Calculated properties

| Formula | Space group | Case | experiment | Method | Remark | Result |
|---|---|---|---|---|---|---|
| o-hafnium oxide | Pca2₁ | -0.75% strain applied along the [001] axis | - | r2SCAN | - | direction-averaged hole mass m_h (harmonic mean) 1.949 m_0; total energy per atom referenced to zero strain 0.693 meV atom⁻¹; uniaxial stress σ (positive in tension) -2.659 GPa |
| Sc₅GaN₆ | C2/m | (001) biaxial strain, ε_∥ = +3%, ε_⊥ = 0 | - | SCAN | - | direction-averaged hole mass m_h (harmonic mean) 0.416 m_0 |
| PbHg₂SeTe₂ | Cm | - | - | OFR2 | - | direction-averaged hole mass m_h (harmonic mean) 0.670 m_0 |
| C₅H₁₂Se₄ | I4̄ | - | - | rVV10 | doubtful | direction-averaged hole mass m_h (harmonic mean) 3.458 m_0 |
| Be₂Mg₃Se₂Te₃ | R3m | (0001) in-plane biaxial strain of -2% | - | PBEsol | - | direction-averaged hole mass m_h (harmonic mean) 0.425 m_0; total energy per atom referenced to zero strain 5.758 meV atom⁻¹; mean in-plane stress σ_∥ (positive = tensile) -1.802 GPa |
| C₁₈H₈N₄O₂ | C2/m | pressurized to 1.5 GPa | - | r2SCAN+D3(BJ) | - | direction-averaged hole mass m_h (harmonic mean) 1.765 m_0 |
| Ge₂H₆O₂S | Cmcm | - | - | PBEsol+D3(BJ) | - | direction-averaged hole mass m_h (harmonic mean) 1.449 m_0 |
| sodium trichloride (NaCl₃) | R3̄m | +0.5% strain applied along the [11̄00] axis | - | HSE06 | doubtful | direction-averaged hole mass m_h (harmonic mean) 2.287 m_0 |
| Pb₂Sc₂O₅ | P4/mmm | lattice fixed to that of Ba₂Sc₂O₅ | - | r2SCAN | - | direction-averaged hole mass m_h (harmonic mean) 0.779 m_0 |
| Rb₂AuBi | Cmcm | - | - | PBEsol | doubtful | direction-averaged hole mass m_h (harmonic mean) 1.179 m_0 |
| C₂Cl₄N₃P | Cmcm | (001) in-plane biaxial strain of +0.5% | - | mBJ | - | direction-averaged hole mass m_h (harmonic mean) 2.507 m_0 |
| Mg5HgS4Se2 | P3m1 | -4.5% biaxial strain in the (11-20) plane | - | LAK | - | direction-averaged hole mass m_h (harmonic mean) 0.619 m_0; median of the energy distribution of optical transitions 7.224 eV |
| C₁₄H₁₈Ag₂Cl₄N₂ | C2/m | (001) in-plane biaxial strain of +1.5% | - | rVV10 | doubtful | direction-averaged hole mass m_h (harmonic mean) 2.813 m_0 |
| Tl3SeO3F3 | R3m | - | - | PBEsol | doubtful | direction-averaged hole mass m_h (harmonic mean) 1.374 m_0 |
| C₆Cl₂N₄S₂ | P2₁/c | - | - | r2SCAN+D3(BJ) | doubtful | direction-averaged hole mass m_h (harmonic mean) 4.431 m_0 |
| pyrochlore-type indium disilicate | - | shear strain of +3.6% between the [001] and [110] directions | - | r2SCAN | doubtful | direction-averaged hole mass m_h (harmonic mean) 1.656 m_0 |
| TaF3Br | C2/m | - | - | r2SCAN+D3(BJ) | doubtful | direction-averaged hole mass m_h (harmonic mean) 2.354 m_0 |
| Cs2BaZn2Se4 | C2/m | - | - | BEEF-vdW | doubtful | direction-averaged hole mass m_h (harmonic mean) 1.056 m_0 |
| V₄Co₅Sb₅ | I4̄ | (100) in-plane biaxial strain of +2% | - | r2SCAN | doubtful | direction-averaged hole mass m_h (harmonic mean) 2.431 m_0 |
| SnBi₄S₇ | P3̄m1 | - | - | GLLB-SC | doubtful | direction-averaged hole mass m_h (harmonic mean) 0.740 m_0 |
| wurtzite GaP | P63mc | +4.5% shear strain between [1-100] and [0001] | unstrained GaP (F-43m): hole mass = 0.5 m_e (298 K) | EV93 | - | direction-averaged hole mass m_h (harmonic mean) 0.317 m_0 |
| Si₂CN₄ | Aea2 | (010) in-plane biaxial strain of -3% | - | HSE06 | doubtful | direction-averaged hole mass m_h (harmonic mean) 2.140 m_0 |
| SrH₂F₄ | Fddd | - | - | LDA | - | direction-averaged hole mass m_h (harmonic mean) 4.633 m_0 |
| La₂MoO₆ | I4̄2m | pressurized to 3 GPa | - | PBEsol | doubtful | direction-averaged hole mass m_h (harmonic mean) 2.036 m_0 |
| Mg₂PdO₄ | Cmmm | - | - | r2SCAN | - | direction-averaged hole mass m_h (harmonic mean) 1.913 m_0 |
| PbMgS₂ | P3m1 | pressurized to 2 GPa | - | AM05 | - | direction-averaged hole mass m_h (harmonic mean) 0.615 m_0 |
| phenanthrene (C₁₄H₁₀) | - | pressurized to 1 GPa | - | r2SCAN+rVV10 | - | direction-averaged hole mass m_h (harmonic mean) 1.892 m_0 |
| ordered Ga₀.₅Al₀.₅P | R3m | - | - | PBEsol | - | direction-averaged hole mass m_h (harmonic mean) 0.266 m_0 |
| Mg₃MnO₄ | Pmmm | - | - | PBEsol | - | direction-averaged hole mass m_h (harmonic mean) 1.782 m_0; shear modulus (VRH average) 101.7 GPa; VRH Young's modulus 252.1 GPa; max. atomic spin moment m_s 4.317 Bohr magnetons; E_MAE (easy axis > 0) 0.003 meV atom⁻¹; uniaxial magnetocrystalline anisotropy constant K_u (positive for easy axis) 0.042 MJ/m³ |
| corundum-type Mg₄Ta₂O₉ | - | (0001) in-plane biaxial strain of -0.75% | - | r2SCAN | doubtful | direction-averaged hole mass m_h (harmonic mean) 1.273 m_0 |
| TlHBr₂ | I4/mcm | shear strain of +1.5% between the [110] and [001] directions | - | r2SCAN | - | direction-averaged hole mass m_h (harmonic mean) 0.601 m_0; total energy per atom referenced to zero strain 0.117 meV atom⁻¹; shearing stress (τ) 0.092 GPa |
| 3R-copper indium oxide | - | shear strain of +1.5% between the [11̄00] and [112̄0] directions | - | HLE16 | doubtful | direction-averaged hole mass m_h (harmonic mean) 3.443 m_0 |